Simulation summary

Task: estimate the r2SCAN with HSE06 band edges result for Si on Al's site in GaAlF6 (R-3) (remark: further charges may be stable).
Answer: zero-phonon transition energy for hole capture by the q = 0 defect 7.01 eV, E_rel (h⁺ capture at q = 0) 2.36 eV, ⟨ħω⟩ (h⁺ capture, initial q = 0) 64 meV, HR factor S, lower limit (h⁺ capture, charge state 0) 36.8, classical activation barrier to radiationless hole capture at a centre of charge 0 2.30 eV and PL band maximum ħω_max for radiative capture of a VBM hole in charge state 0 4.65 eV

Q: What does HSE give for Hf on Sc's site in Sc4C3 (I-43d) (remark: further charges may be stable)?
A: The donor level (+/0) above Ev is 1.01 eV and the donor level (+/0) below Ec is 0.00 eV.

Q: What does r²SCAN give for Na2BaMg(PO4)2(10-10) surface (P-3) (terminated by O over NaPO, from the bulk band edges)?
A: The conduction band minimum below the vacuum level is 1.2 eV.

Q: What does r²SCAN give for the (100) surface of BiZn2VO6 (P-1) (ending in O over O and O)?
A: The surface energy σ is 0.6 J/m^2.

Q: What does HSE give for interstitial Na in α-quartz SiO2 (P3221) (remark: the host may rearrange around Na_i(-1))?
A: The net magnetic moment of the defect with charge -1 is 0 Bohr magnetons.

Q: What does r2SCAN with HSE06 band edges give for a N-on-B antisite in Sr2BN2F (Pnma)?
A: The zero-phonon line energy E_ZPL for capture of an electron by the defect with charge +1 is 2.49 eV, the structural relaxation energy after a defect of charge +1 captures an electron is 1.47 eV, the mean phonon energy ħω for electron capture at q = +1 is 88 meV, the S (Huang–Rhys, lower bound) for e⁻ capture at q = +1 is 16.7, the classical energy barrier to non-radiative electron capture by the defect in charge state +1 is 0.18 eV and the peak photon energy emitted if electron capture by the +1 charge state is radiative is 1.02 eV.

Q: What does r2SCAN+U give for a chemically disordered alloy of CaCu3Mn2Ti2O12 (Im-3)?
A: The average nearest-neighbor distance d(Mn–O) is 1.91 Å and the average nearest-neighbor distance d(Ti–O) is 1.96 Å.

Q: What does r2SCAN+rVV10 give for the (100) surface of NbSe3 (P21/m) (ending in Se over Se, Nb, Se, Se and Se and, on the other side, ending in Se over Se, Nb, Se, Se, Se, Se and Nb)?
A: The average surface formation energy is 0.42 J/m^2 and the tensile surface stress averaged over both faces and all in-plane directions is 0.3 N/m.

Q: What does HSE give for an interstitial F atom paired with a substitutional Lu impurity at the Hf site in baddeleyite-type HfO2 (remark: the host may rearrange around Lu_Hf–F_i(-1); Lu_Hf–F_i can rearrange into a lower defect; the host may rearrange around F_i(0); F_i can rearrange into a lower defect)?
A: The pair binding energy (Lu_Hf′ + F_i^{×} → (Lu_Hf-F_i)′, > 0 is attractive) is 0.47 eV.

Q: What does r2SCAN+rVV10 give for RbMgCl3(10-11) surface (P6_3/mmc) (terminated by Cl (out of RbCl) over Mg, 2 Cl, Mg, RbCl3, Mg, 2 Cl, Mg, RbCl and RbCl3, from the bulk band edges)?
A: The IP is 7.5 eV.

Task: estimate the r²SCAN result for La2TiVN5(010) surface (Cmc2_1) (terminated by half a layer of N over N, from the bulk band edges).
Answer: IP 5.3 eV

Q: What does r²SCAN give for Heusler Co2TiSn(100) surface (terminated by TiSn over 2 Co)?
A: The workfunction is 3.9 eV.

Task: estimate the r2SCAN with HSE06 band edges result for Al on Ge's site in Ca2Ge3O8 (C2/m) (site 4h at 0 0.26 0.5, in the growth that favours it most) (remark: further charges may be stable).
Answer: formation energy (EF = Eg/2) 0.99 eV

Task: estimate the r²SCAN result for a self-trapped electron in TaPtGa (F-43m) (remark: no self-trapped carrier was found).
Answer: energy gain of the trapped state over the delocalized state 0.00 eV

Task: estimate the HSE result for La2BiCuS5(101) surface (Pnma) (terminated by half a layer of S over S, from the bulk band edges).
Answer: IP 6.2 eV

Q: What does r2SCAN+U give for the (100) surface of Rb2V3O8 (P4bm) (ending in O over Rb, from the bulk band edges)?
A: The IP is 5.2 eV.

Task: estimate the r²SCAN result for Hf3Ga2Sb(010) surface (Pbcm) (terminated by Hf over Sb).
Answer: surface energy σ 1.8 J/m^2

Q: What does HSE give for AgCuIn2S4(101) surface (I-4) (terminated by Ag over S, from the bulk band edges)?
A: The conduction band minimum below the vacuum level is 4.7 eV.

Q: What does r²SCAN give for keutschite (AgCu2AsS4)?
A: The E_hull is 21 meV/atom, the cohesive energy is 3.41 eV/atom and the mass per unit volume is 4.68 g/cm^3.

Q: What does r2SCAN+rVV10 give for ScAlPo3 (Ama2)?
A: The monolayer ionization energy is 4.70 eV, the electron affinity EEA of the free-standing monolayer is 4.05 eV, the monolayer thickness t (top to bottom atomic plane) is 8.59 Å, the basal spacing of the crystal is 11.87 Å and the min. interlayer contact length is 3.97 Å.

Q: What does r²SCAN give for the neutral Si vacancy in α-Al4SiC4 (Si-rich)?
A: The change in total magnetic moment is 0.0 Bohr magnetons.

Task: estimate the r2SCAN+rVV10 result for Ge8Se7S(-112) surface (P-1) (terminated by Se3S over 4 Se, from the bulk band edges).
Answer: conduction band minimum below the vacuum level 4.2 eV

Task: estimate the r2SCAN with HSE06 band edges result for a substitutional S impurity at the O site in Ag6Mo10O33 (P-1) (site 2i at 0.04 0.62 0.63, in equilibrium with the phases into which the crystal would decompose) (remark: further charges may be stable).
Answer: formation energy (EF = Eg/2) 4.15 eV

Q: What does r2SCAN+rVV10 with HSE06 band edges give for a substitutional Cr impurity at the Zn site in AgCuZnSiTe4 (I-4) (remark: further charges may be stable)?
A: The acceptor level (0/-) above Ev is 0.70 eV and the acceptor level (0/-) below Ec is 0.28 eV.